Computed values

PET-OMAD-S (machine-learned potential) run on Nb2CN [P-3m1], neutral B interstitial (B_i), 48-atom cell, from the pure elements finished: E_form = 2.20 eV
MACE-MPA-0 (machine-learned potential) run on tetragonal HfO2, neutral O vacancy (V_O), 24-atom cell, Hf-rich finished: E_form = 0.23 eV
DFT-r2SCAN run on titanium cobalt nickel silicide Ti2CoNi3Si6 [Amm2], neutral antisite Ni on the Si sublattice (Ni_Si) (next to 2 Co, 2 Ni, 4 Si and 2 Ti), 24-atom cell, from the pure elements (remark: doubtful: it includes the strain energy of another functional's geometry) finished: E_form = 1.33 eV
AM05 run on CsCl-type LiHg [Pm-3m], neutral H interstitial, 32-atom cell, Hg-rich finished: E_form = 0.59 eV